Simulation summary

molybdenum monocarbide (MoC) [P-6m2], Pd solute, rich limits set by the pure elements or spontaneous vacancies, ignoring other compounds by optB86b-vdW on r²SCAN geometries (remark: the same calculation in r2SCAN missed its lab check) → equilibrium activation energy for diffusion by the Mo vacancy mechanism, relative to its most stable site (Mo-rich limit) 8.66 eV, equilibrium E<sub>a</sub> for Mo-vacancy-assisted diffusion from the ground-state site, C-rich 8.21 eV
MoN [Pnma], dissolved Bi, rich limits set by the pure elements or spontaneous vacancies, ignoring other compounds by PBEsol on r²SCAN geometries (remark: the same calculation in r2SCAN missed its lab check; the perfect host can distort, which makes this less sure; this route is in doubt) → equilibrium activation energy for diffusion by the Mo vacancy mechanism, relative to its most stable site (Mo-rich limit) 3.26 eV, equilibrium E<sub>a</sub> for Mo-vacancy-assisted diffusion from the ground-state site, N-rich 2.19 eV
trimolybdenum silicide (Mo<sub>3</sub>Si) [Pm-3n], Be solute, rich limits set by the pure elements or spontaneous vacancies, ignoring other compounds by optB86b-vdW on r²SCAN geometries (remark: the same calculation in r2SCAN missed its lab check; this route is in doubt) → equilibrium activation energy for diffusion by the Mo vacancy mechanism, relative to its most stable site (Mo-rich limit) 5.24 eV, equilibrium E<sub>a</sub> for Mo-vacancy-assisted diffusion from the ground-state site, Si-rich 3.20 eV
dimolybdenum carbide (Mo<sub>2</sub>C) [Pbcn], Li solute, rich limits set by the pure elements or spontaneous vacancies, ignoring other compounds by RPBE on r²SCAN geometries (remark: the same calculation in r2SCAN missed its lab check) → equilibrium activation energy for diffusion by the Mo vacancy mechanism, relative to its most stable site (Mo-rich limit) 4.99 eV, equilibrium E<sub>a</sub> for Mo-vacancy-assisted diffusion from the ground-state site, C-rich 4.72 eV
molybdenum phosphide (MoP) [P-6m2], Sn solute, rich limits set by the pure elements or spontaneous vacancies, ignoring other compounds by optB86b-vdW on r²SCAN geometries (remark: the same calculation in r2SCAN missed its lab check; this route is in doubt) → equilibrium activation energy for diffusion by the Mo vacancy mechanism, relative to its most stable site (Mo-rich limit) 8.61 eV, equilibrium E<sub>a</sub> for Mo-vacancy-assisted diffusion from the ground-state site, P-rich 4.50 eV
molybdenum disilicide (MoSi<sub>2</sub>) [I4/mmm], Cr solute, rich limits set by the pure elements or spontaneous vacancies, ignoring other compounds by PBEsol on r²SCAN geometries (remark: the same calculation in r2SCAN missed its lab check; may not be converged with the cell's size; this route is in doubt) → equilibrium activation energy for diffusion by the Mo vacancy mechanism, relative to its most stable site (Mo-rich limit) 10.04 eV, equilibrium E<sub>a</sub> for Mo-vacancy-assisted diffusion from the ground-state site, Si-rich 8.24 eV
Mo<sub>3</sub>Al [Pm-3n], Bi solute, rich limits set by the pure elements or spontaneous vacancies, ignoring other compounds by optB86b-vdW on r²SCAN geometries (remark: the same calculation in r2SCAN missed its lab check; this route is in doubt) → equilibrium activation energy for diffusion by the Mo vacancy mechanism, relative to its most stable site (Mo-rich limit) 7.23 eV, equilibrium E<sub>a</sub> for Mo-vacancy-assisted diffusion from the ground-state site, Al-rich 5.72 eV